DFT results

Fe7Ge4 (P-6m2) / DFT (r2SCAN) / average DOS within approximately ±0.4 eV of the Fermi level 0.582 states/eV per atom / spin polarisation of the electronic states near the Fermi level -41.40 % / largest on-site spin moment 2.780 μB
CuFePCl (No. 25) / PBE+D3(BJ) / average DOS within approximately ±0.4 eV of the Fermi level 0.408 states/eV per atom / largest on-site spin moment 2.721 μB
aluminum telluride (Al$_{3}$Te$_{4}$) (No. 227), on the lattice of In3Te4 / DFT (r2SCAN) / average DOS within approximately ±0.4 eV of the Fermi level 0.334 states/eV per atom
iron nickel oxide (FeNi$_{2}$O$_{4}$) (No. 227), -2.25% biaxial strain in the (001) plane, other dimensions held / LDA (VWN) (remark: doubtful) / average DOS within approximately ±0.4 eV of the Fermi level 0.708 states/eV per atom
Cr4OSe3Cl4 (Pmm2), on the lattice of Cr4OS3Cl4 / DFT-PBE / average DOS within approximately ±0.4 eV of the Fermi level 0.189 states/eV per atom / spin polarisation of the electronic states near the Fermi level 92.65 % / largest on-site spin moment 3.394 μB
cobalt nickel silicide (CoNi$_{3}$Si$_{8}$) (No. 12), +1% uniaxial strain along [010], other dimensions held / DFT-PBE / average DOS within approximately ±0.4 eV of the Fermi level 0.201 states/eV per atom
ordered ZrGe$_{0.5}$Si$_{1.5}$ (No. 12) / WC / average DOS within approximately ±0.4 eV of the Fermi level 0.266 states/eV per atom
tantalum tungsten rhenium sulfide (Ta$_{2}$WReS$_{8}$) (No. 25) / DFT (LDA) / average DOS within approximately ±0.4 eV of the Fermi level 0.217 states/eV per atom
In6AlP5As2 (I4mm) / DFT (r2SCAN) / average DOS within approximately ±0.4 eV of the Fermi level 0.380 states/eV per atom
HfZrTi$_{2}$Si$_{2}$Ge$_{2}$ (No. 6), -2% biaxial strain in the (100) plane / DFT (r2SCAN) / average DOS within approximately ±0.4 eV of the Fermi level 0.349 states/eV per atom / strain energy 11.59 meV atom⁻¹ / avg. in-plane stress (+ = tension) -5.560 GPa
ordered PtSe$_{0.5}$Te$_{1.5}$ (No. 6) / rev-vdW-DF2 / average DOS within approximately ±0.4 eV of the Fermi level 0.352 states/eV per atom / ΔE vs. Cm order -1.543 meV atom⁻¹
ordered CoGe$_{0.625}$Si$_{0.375}$ (No. 146) / LAK / average DOS within approximately ±0.4 eV of the Fermi level 0.421 states/eV per atom
Hf$_{6}$NbC$_{4}$N$_{3}$ (No. 160), -1% biaxial strain in the (11-20) plane / DFT (r2SCAN) / average DOS within approximately ±0.4 eV of the Fermi level 0.198 states/eV per atom / strain energy 4.282 meV atom⁻¹ / avg. in-plane stress (+ = tension) -5.861 GPa
TaNbCN (No. 8) / LAK / average DOS within approximately ±0.4 eV of the Fermi level 0.389 states/eV per atom
NbMoCSi (No. 31) / DFT-PBEsol / average DOS within approximately ±0.4 eV of the Fermi level 0.569 states/eV per atom / E − E(P3m1 order, 14% unlike pairs) -3.236 meV atom⁻¹
Ti$_{2}$ZrNbGe$_{2}$Si$_{6}$ (No. 21) / DFT (r2SCAN) / average DOS within approximately ±0.4 eV of the Fermi level 0.279 states/eV per atom